Simulation summary

Task: estimate the ωB97X-D3(BJ) result for gaseous GeHFCl2⁺ (doublet, cation of: dichlorofluorogermane).
Answer: unpaired spin population on fluorine from Hirshfeld analysis 0.00 and Hirshfeld spin density on each chlorine atom 0.50